Computed values

## ScTaO$_4$ (scandium tantalate) (I4$_1$md), (110) surface plane, 7.1 Å thick layer
GGA-PBEsol results
electron affinity: 4.26 eV